β-trisilicon tetranitride, Si_{N}–O_{i} complex, charge 0, spin 1/2, on the N site with 3 Si at a mean 1.74 Å, about C1 symmetry, nucleus: N with 3 Si at 1.69 to 1.75 Å, 2.9 Å from the atom with the most spin / HSE06 (remark: this charge is never the stable one) / ¹⁴N isotropic hyperfine coupling constant: 9.79 MHz / dipolar hyperfine coupling T of ¹⁴N (A∥ = A_iso + 2T): 2.11 MHz / e²Qq/h (¹⁴N): -1.79 MHz / asymmetry parameter η: 0.53 / Voronoi spin population of the atom: 0.047 electrons / local s-channel spin population (PAW-sphere projection): 0.004 electrons
gallium(III) nitride, V_{Ga}–H_{i} complex, charge -1, spin 1/2, about C1 symmetry, nucleus: N with 4 Ga at 1.95 to 1.96 Å, 2.98 Å from the atom with the most spin, the higher in isotropic coupling's size of 2 such / HSE06 / ¹⁴N isotropic hyperfine coupling constant: 4.77 MHz / dipolar hyperfine coupling T of ¹⁴N (A∥ = A_iso + 2T): 2.22 MHz / e²Qq/h (¹⁴N): 0.08 MHz / Voronoi spin population of the atom: 0.039 electrons / local s-channel spin population (PAW-sphere projection): 0.002 electrons / local p-channel spin population (PAW-sphere projection): 0.028 electrons
aluminium nitride, V_{N}–H_{i} complex, charge -1, spin 1/2, about C1 symmetry, nucleus: N with 4 Al at 1.87 to 1.90 Å, 1.9 Å from the atom with the most spin / r2SCAN on HSE06 geometries (remark: in a test radical the isotropic part was over 25% off the all-electron value) / ¹⁴N isotropic hyperfine coupling constant: 27.9 MHz / dipolar hyperfine coupling T of ¹⁴N (A∥ = A_iso + 2T): 2.66 MHz
Si2N2O in Cmc21, B on Si's site next to a vacancy of N, charge -1, spin 1/2, about C1 symmetry, nucleus: N with 3 Si at 1.71 to 1.83 Å, 3.2 Å from the atom with the most spin / PBEsol on HSE06 geometries (remark: this charge is never the stable one) / ¹⁴N isotropic hyperfine coupling constant: 26.5 MHz / dipolar hyperfine coupling T of ¹⁴N (A∥ = A_iso + 2T): 1.52 MHz / e²Qq/h (¹⁴N): -2.19 MHz / Voronoi spin population of the atom: 0.043 electrons